Calculated properties

Ag1 Ca6 Zn2 in #71
functional: DFT (r2SCAN)
nearest neighbours (Zn–Zn): 2.48 Å
nearest neighbours (Ca–Zn): 3.04 Å
nearest neighbours (Ca–Ag): 3.27 Å

As4 Ni2 Pd2 Ti2 Zr1 in #6
functional: DFT (r2SCAN)
nearest neighbours (Ni–As): 2.31 Å
nearest neighbours (Pd–As): 2.44 Å
nearest neighbours (Ti–As): 2.49 Å
nearest neighbours (Zr–As): 2.70 Å